First-principles data

| crystal | symmetry | case | experimental value | method | result |
|---|---|---|---|---|---|
| BaHN | No. 63 | - | - | GGA-PBEsol | average ε$_{∞}$ 4.821; directionally averaged long-wavelength refractive index 2.196 |
| rock-salt SrO | - | under +1.2% shear between [001] and [110] | unstrained SrO (NaCl structure, Fm-3m): smallest direct gap 5.79 eV (2 K, at X) | sX-LDA | theoretical min. direct gap 4.479 eV; strain energy E$_{s}$ 0.789 meV per atom; shear stress 0.714 GPa |